DFT-r2SCAN run on ScNiAl [Pnma] finished: E_f = -0.65 eV atom⁻¹
DFT-r2SCAN run on GdMgAg [P-62m] finished: E_f = -0.25 eV atom⁻¹
DFT-r2SCAN run on monoclinic SrGe2S5 [Cm] finished: E_f = -0.87 eV atom⁻¹
DFT-r2SCAN run on cubic Pd6Au2B [Fm-3m] finished: E_f = -0.21 eV atom⁻¹
r²SCAN+D4 run on orthorhombic BiIrS [Pca2_1] finished: E_f = -0.35 eV atom⁻¹
DFT-r2SCAN run on CrV3O6 [Ia-3] finished: E_f = -2.58 eV atom⁻¹
r²SCAN+U run on kirschsteinite (CaFeSiO4) finished: E_f = -2.82 eV atom⁻¹
r²SCAN+rVV10 run on NaF2 [C2/m] finished: E_f = -2.00 eV atom⁻¹
DFT-r2SCAN run on ZrTiAsO [P4/nmm] finished: E_f = -1.94 eV atom⁻¹
r²SCAN+rVV10 run on orthorhombic WOF2 [Ima2] finished: E_f = -2.33 eV atom⁻¹
DFT-r2SCAN run on trigonal NaLuF4 [P3] finished: E_f = -3.95 eV atom⁻¹
DFT-r2SCAN run on LiAlSe2 [I-42d] finished: E_f = -1.27 eV atom⁻¹
DFT-r2SCAN run on orthorhombic Li2BeF4 [Pmn2_1] finished: E_f = -3.27 eV atom⁻¹; vs experiment: Li2BeF4 (R-3): formation enthalpy -544.25 kcal/mol (298 K)
DFT-r2SCAN run on tetragonal ThVGe [P4/nmm] finished: E_f = -0.51 eV atom⁻¹
DFT-PBE run on rutile-type MnF2 finished: E_f = -2.33 eV atom⁻¹; vs experiment: formation enthalpy -795 kJ/mol (single crystal, 298 K)
r²SCAN+rVV10 run on SrOs2As2 [I4/mmm] finished: E_f = -0.40 eV atom⁻¹
r²SCAN+U+rVV10 run on orthorhombic Cs2CoBr4 [Pnma] finished: E_f = -1.52 eV atom⁻¹
DFT-PBE run on hexagonal Ag12Te5S2 [P6/mmm] finished: E_f = -0.01 eV atom⁻¹
DFT-r2SCAN run on hexagonal TiP2 [P-62m] finished: E_f = -0.49 eV atom⁻¹
r²SCAN+rVV10 run on tetragonal Ta8W3Re5Se2 [P4mm] finished: E_f = -0.41 eV atom⁻¹
DFT-r2SCAN run on Mn6ZnInC2 [Fm-3m] finished: E_f = -0.13 eV atom⁻¹
DFT-r2SCAN run on hexagonal YZnGe [P6_3/mmc] finished: E_f = -0.74 eV atom⁻¹
DFT-r2SCAN run on tetragonal La2Pt2Pb [P4/mbm] finished: E_f = -1.15 eV atom⁻¹
HSE06+D3 run on trigonal ZrOS [P3m1] finished: E_f = -2.52 eV atom⁻¹